Computed values

HSE06 gives low-temperature monoclinic barium bismuthate (P2_1/c) a computed E_g of 0.95 eV.
HSE06 predicts that monoclinic Ag2 Hg1 S1 Se3 Si1 (Cm) has a net magnetization of 0.00 μB/atom.
HSE06 predicts that monoclinic Ag2 Hg1 S1 Si1 Te3 (Cm) has a computed minimum direct energy gap of 1.12 eV and a computed SOC-corrected band gap of 1.01 eV.
r2SCAN+rVV10 predicts that a (10-14)-oriented surface of rhombohedral C2 Ta1 Zr1 (R-3m) has a WF of 3.51 eV.
HSEsol predicts that orthorhombic Ca1 F6 Lu1 Na1 (Imm2) has a volume per atom of 12.8 Å³/atom.
r2SCAN+rVV10 predicts that rhombohedral Ag2 Cl6 Sn1 (R-3) has a computed E_g of 2.21 eV.
r²SCAN gives triclinic Mo3 O36 Re1 Sc17 (P1) a volume per atom of 11.2 Å³/atom.
r2SCAN+rVV10 predicts that the (100) surface of Cu2ZrTe3 (C2/m) has a specific surface energy of 0.41 J/m2.
r²SCAN predicts that a (011)-oriented surface of orthorhombic Nb36 Pt1 Si23 (Pmm2) has a specific surface energy of 2.23 J/m2.
r2SCAN0 gives orthorhombic Hf4 O32 Sr23 V1 (Cmmm) a formation energy per atom of -3.16 eV/atom.
r2SCAN+U predicts that Ca2Mn3O8 (C2/m) has a computed E_g of 2.04 eV.
r2SCAN+rVV10 predicts that Sc3Rh5B2 (P4/mbm) has a γ (most stable face and termination) of 2.43 J/m2.
r²SCAN predicts that a (0001)-oriented surface of rhombohedral Ag8 Ga7 O16 Sb1 (R-3m) has a specific surface energy of 0.38 J/m2.
r²SCAN gives Li5ScO4 (Pbca) a net magnetization of 0.00 μB/atom.
r2SCAN+U gives a neutral O vacancy in α-MnMoO4-type CrVO4 (C2/m) a total magnetic moment difference (cell with one vacancy minus perfect cell) of 2 μ_B.
r2SCAN+U predicts that Mo2O5 (P4/n) has a volume per atom of 13.7 Å³/atom.
r²SCAN gives monoclinic P8 Sr5 (C2/m) a net magnetization of 0.00 μB/atom.
r²SCAN gives TmBi2O4Br (P4/mmm) an elastic shear modulus of 44 GPa and a Young's modulus (Y) of 111 GPa.
r2SCAN+rVV10 predicts that orthorhombic As1 Mn1 Zr1 (Pnma) has a net magnetization of 0.00 μB/atom.
r²SCAN predicts that CaCu5-type YbNi5 (remark: the magnetic order is undecided) has a net magnetization of 0.46 μB/atom. Experiment gives it a saturation moment per atom of 0.6 μB (CaCu5 type, along c, saturation moment per rare earth ion, Ni non-magnetic).
r²SCAN gives the neutral O vacancy (VO) in monazite-type lanthanum arsenate (P2_1/c) a total magnetic moment difference (cell with one vacancy minus perfect cell) of 0.00 μ_B.
r²SCAN gives a (01-1)-oriented surface of triclinic Ge15 Hf1 Se8 Te8 (P1) (remark: may be polar) a specific surface energy of 0.17 J/m2.
r²SCAN predicts that a (010)-oriented surface of orthorhombic calcium tantalum oxynitride (CaTaO2N) (Pna2_1) has a specific surface energy of 1.38 J/m2.
r²SCAN predicts that Cu4Te3Se (Pmn21) has a formation energy per atom of -0.07 eV/atom.